According to DD-PBE0 on HSE06 geometries, barium substituting for hafnium complexed with interstitial copper (Ba_{Hf}–Cu_{i}) in monoclinic HfO2 (P2_1/c) (charge +1, spin 1, about C1 symmetry, nucleus: Hf with 7 O at 2.03 to 2.37 Å, 3.35 Å from the atom with the most spin) has a ∫(ρ↑ − ρ↓) dV over the atom's Voronoi cell of -0.012 electrons.